[r²SCAN on HSE06 geometries] BN (space group F-43m, #216), H_i-Be_B, charge -1, spin 1/2, about C3v symmetry, nucleus: N with 3 B at 1.52 Å and 1 Be at 1.64 Å, 3.13 Å from the atom with the most spin (remark: this charge is never the stable one): quadrupole coupling eQVzz/h of ¹⁴N = -2.12 MHz, net spin on the atom (in its Voronoi cell) = 0.010 electrons
[ωB97M-V//ωB97X-D3(BJ)] bimolecular gas-phase exchange CoCl2 + Al(C2H5)3 → Co(C2H5)Cl + Al(C2H5)2Cl (remark: not checked against measurements): reaction enthalpy at 298 K = -6.2 kJ/mol, Gibbs energy of reaction at 100 °C and 1 bar = -15.9 kJ/mol, Gibbs energy of reaction at 200 °C and 1 bar = -19.0 kJ/mol, Gibbs energy of reaction at 300 °C and 1 bar = -22.0 kJ/mol, Gibbs energy of reaction at 400 °C and 1 bar = -25.1 kJ/mol
[optB86b-vdW on r²SCAN geometries] Ti2AlN (space group P6_3/mmc, #194), vacancy-mediated Pd diffusion, on the Al sublattice, in a pair with one Al vacancy (remark: not checked against measurements; activation energies built on it missed their lab check): migration barrier (within the (001) plane) = 0.76 eV, top of the highest hop in which the guest moves (above the lowest guest-vacancy pair) = 0.65 eV
[r²SCAN ΔSCF] monoclinic HfO2(010) between TiN(001) electrodes with 7.5 more O per nm², O atom (bonded to 3 Hf at 2.06 to 2.17 Å; 2.7 Å from the defect's centre; 4.7 Å into the monoclinic HfO2(010) from the electrode's outer plane) at Ti on Hf's site (2.9 Å into the monoclinic HfO2(010) from the electrode's outer plane) in a stack (remark: atoms' shifts narrowly missed their lab check; one small model of the interface; the oxide's binding energies are probably too high): core-level O 1s binding energy (from the Fermi level, calibrated to one measured line) = 530.26 eV
[PBEsol ΔSCF on r²SCAN+rVV10 geometries] bare C54-TiSi2(001), N atom (bonded to 2 C and Zr, and to Ti of the surface; one of 3 alike) of intact adsorbed ZrCp(NMe2)3, coverage 0.64 per nm² (remark: its lab check passed, but had no case like this; the thin slab distorts; the surface is metastable, as it has a lower form; at best metastable, as a reacted form is lower): core-level N 1s binding energy (from the Fermi level, calibrated to one measured line) = 398.93 eV
[BEEF-vdW on rev-vdW-DF2 geometries] bare Pd(111) substrate, ordered monolayer of the phosphonic acid C8H19O3P (R-PO(OH)2 → RPO3H* + ½ H2, R = octyl), coverage 3.81 molecules nm⁻², 1 per surface cell (remark: not checked against measurements; r2SCAN+rVV10's magnetism here may be an artefact): work function of the uncoated surface = 5.46 eV
[r2SCAN] Rh atom dissolved interstitially in amorphous TiSi2O6, q = -1, average of the lowest-energy sites of the cells (remark: this method missed its lab check; a learned potential made the glass): distance from Rh to its nearest atom = 2.00 Å
[r2SCAN] IrSi (space group Pnma), interstitial Ar, under 1 bar of Ar, if no compound forms (remark: not checked against measurements; the small cell strains the interstitial, raising its energy): log10 of the solubility in Ar atoms per host atom (100 °C) = -116.1, log10 of the solubility in Ar atoms per host atom (400 °C) = -67.5, log10 of the solubility in Ar atoms per host atom (800 °C) = -44.9